1. YMgIn$_{2}$ (space group P4/mmm): DFT-r2SCAN (remark: metallic, and in good metals electrons carry most of the heat) bulk over shear modulus 1.33, longitudinal sound speed 4.47 km/s, transverse sound speed 2.74 km/s, mean sound speed 3.02 km/s, Debye temperature 312 K, minimum lattice thermal conductivity 0.67 W/(m K)
2. lead dioxide (space group I4$_{1}$/amd): DFT-r2SCAN bulk over shear modulus 4.33, longitudinal sound speed 4.21 km/s, transverse sound speed 1.77 km/s, mean sound speed 2.00 km/s, Debye temperature 236 K, minimum lattice thermal conductivity 0.68 W/(m K)
3. Ti$_{6}$Nb$_{2}$Al (space group C2/m): DFT-r2SCAN (remark: metallic, and in good metals electrons carry most of the heat) bulk over shear modulus 3.61, longitudinal sound speed 5.71 km/s, transverse sound speed 2.57 km/s, mean sound speed 2.90 km/s, Debye temperature 334 K, minimum lattice thermal conductivity 0.91 W/(m K)
4. CuSeF$_{6}$ (space group P$\bar{1}$): DFT-r2SCAN bulk over shear modulus 1.21, longitudinal sound speed 3.64 km/s, transverse sound speed 2.28 km/s, mean sound speed 2.52 km/s, Debye temperature 319 K, minimum lattice thermal conductivity 0.83 W/(m K)
5. In$_{2}$AlF$_{5}$ (space group C2/c): r2SCAN+rVV10 bulk over shear modulus 1.65, longitudinal sound speed 3.11 km/s, transverse sound speed 1.80 km/s, mean sound speed 2.00 km/s, Debye temperature 242 K, minimum lattice thermal conductivity 0.62 W/(m K)
6. Sc6As3Se2S (space group C2/m): DFT-r2SCAN (remark: metallic, and in good metals electrons carry most of the heat) bulk over shear modulus 1.49, longitudinal sound speed 6.02 km/s, transverse sound speed 3.58 km/s, mean sound speed 3.97 km/s, Debye temperature 435 K, minimum lattice thermal conductivity 0.99 W/(m K)
7. SrEr2O4 (space group Pnma): DFT-r2SCAN bulk over shear modulus 1.76, longitudinal sound speed 5.33 km/s, transverse sound speed 3.03 km/s, mean sound speed 3.36 km/s, Debye temperature 414 K, minimum lattice thermal conductivity 1.1 W/(m K)
8. PrY$_{3}$S$_{6}$ (space group P2$_{1}$/m): DFT-r2SCAN bulk over shear modulus 2.12, longitudinal sound speed 5.45 km/s, transverse sound speed 2.93 km/s, mean sound speed 3.27 km/s, Debye temperature 338 K, minimum lattice thermal conductivity 0.76 W/(m K)
9. Sc$_{3}$SiTe$_{2}$ (space group C2/m): DFT-r2SCAN (remark: metallic, and in good metals electrons carry most of the heat) bulk over shear modulus 1.56, longitudinal sound speed 5.17 km/s, transverse sound speed 3.04 km/s, mean sound speed 3.37 km/s, Debye temperature 348 K, minimum lattice thermal conductivity 0.75 W/(m K)
10. PrRe4Si2 (space group Cmmm): DFT-r2SCAN (remark: metallic, and in good metals electrons carry most of the heat) bulk over shear modulus 1.50, longitudinal sound speed 5.08 km/s, transverse sound speed 3.02 km/s, mean sound speed 3.34 km/s, Debye temperature 385 K, minimum lattice thermal conductivity 0.93 W/(m K)
11. Y$_{8}$As$_{4}$PS$_{3}$ (space group R$\bar{3}$m): DFT-r2SCAN (remark: metallic, and in good metals electrons carry most of the heat) bulk over shear modulus 1.46, longitudinal sound speed 5.74 km/s, transverse sound speed 3.44 km/s, mean sound speed 3.80 km/s, Debye temperature 397 K, minimum lattice thermal conductivity 0.86 W/(m K)
12. Ta$_{2}$V$_{3}$Rh (space group P6$_{3}$/mmc): DFT-r2SCAN (remark: metallic, and in good metals electrons carry most of the heat) bulk over shear modulus 2.43, longitudinal sound speed 5.59 km/s, transverse sound speed 2.88 km/s, mean sound speed 3.23 km/s, Debye temperature 390 K, minimum lattice thermal conductivity 1.0 W/(m K)
13. Ti$_{8}$C$_{4}$O$_{3}$N (space group R$\bar{3}$m): DFT-r2SCAN (remark: metallic, and in good metals electrons carry most of the heat) bulk over shear modulus 1.52, longitudinal sound speed 9.55 km/s, transverse sound speed 5.65 km/s, mean sound speed 6.26 km/s, Debye temperature 867 K, minimum lattice thermal conductivity 2.5 W/(m K)
14. Tl2PdCl4 (space group P4/mmm): r2SCAN+rVV10 bulk over shear modulus 2.10, longitudinal sound speed 2.46 km/s, transverse sound speed 1.33 km/s, mean sound speed 1.48 km/s, Debye temperature 143 K, minimum lattice thermal conductivity 0.30 W/(m K)
15. Co$_{3}$Ir$_{2}$Pt$_{2}$ (space group C2/m): DFT-r2SCAN (remark: metallic, and in good metals electrons carry most of the heat) bulk over shear modulus 2.26, longitudinal sound speed 4.85 km/s, transverse sound speed 2.56 km/s, mean sound speed 2.86 km/s, Debye temperature 359 K, minimum lattice thermal conductivity 0.99 W/(m K)
16. CaGaAl (space group C2/m): DFT-r2SCAN (remark: metallic, and in good metals electrons carry most of the heat) bulk over shear modulus 1.51, longitudinal sound speed 5.49 km/s, transverse sound speed 3.26 km/s, mean sound speed 3.61 km/s, Debye temperature 385 K, minimum lattice thermal conductivity 0.86 W/(m K)
17. C7H15NaO7Te (space group P21): r2SCAN+rVV10 bulk over shear modulus 1.90, longitudinal sound speed 3.95 km/s, transverse sound speed 2.20 km/s, mean sound speed 2.45 km/s, Debye temperature 349 K, minimum lattice thermal conductivity 1.1 W/(m K)
18. MoRu4Ga3 (space group I4/mmm): DFT-r2SCAN (remark: metallic, and in good metals electrons carry most of the heat) bulk over shear modulus 2.33, longitudinal sound speed 6.05 km/s, transverse sound speed 3.16 km/s, mean sound speed 3.53 km/s, Debye temperature 439 K, minimum lattice thermal conductivity 1.2 W/(m K)
19. Y$_{4}$Pd$_{3}$Sn (space group Pmm2): DFT-r2SCAN (remark: metallic, and in good metals electrons carry most of the heat) bulk over shear modulus 3.70, longitudinal sound speed 4.00 km/s, transverse sound speed 1.78 km/s, mean sound speed 2.01 km/s, Debye temperature 208 K, minimum lattice thermal conductivity 0.51 W/(m K)
20. La$_{3}$Bi$_{5}$O$_{12}$ (space group I$\bar{4}$3m): DFT-r2SCAN bulk over shear modulus 1.57, longitudinal sound speed 3.70 km/s, transverse sound speed 2.17 km/s, mean sound speed 2.40 km/s, Debye temperature 271 K, minimum lattice thermal conductivity 0.64 W/(m K)
21. InGaSe$_{3}$ (space group Cc): r2SCAN+rVV10 bulk over shear modulus 1.85, longitudinal sound speed 3.34 km/s, transverse sound speed 1.87 km/s, mean sound speed 2.08 km/s, Debye temperature 207 K, minimum lattice thermal conductivity 0.44 W/(m K)
22. Sr$_{2}$CuF$_{7}$ (space group C2/c): DFT-r2SCAN bulk over shear modulus 3.30, longitudinal sound speed 3.52 km/s, transverse sound speed 1.64 km/s, mean sound speed 1.84 km/s, Debye temperature 222 K, minimum lattice thermal conductivity 0.62 W/(m K)
23. LaScCu2Si2 (space group P-3m1): DFT-r2SCAN (remark: metallic, and in good metals electrons carry most of the heat) bulk over shear modulus 1.56, longitudinal sound speed 5.80 km/s, transverse sound speed 3.41 km/s, mean sound speed 3.78 km/s, Debye temperature 427 K, minimum lattice thermal conductivity 1.0 W/(m K)
24. Zr$_{3}$TaN$_{4}$ (space group R$\bar{3}$m): DFT-r2SCAN (remark: metallic, and in good metals electrons carry most of the heat) bulk over shear modulus 1.76, longitudinal sound speed 7.40 km/s, transverse sound speed 4.21 km/s, mean sound speed 4.68 km/s, Debye temperature 614 K, minimum lattice thermal conductivity 1.7 W/(m K)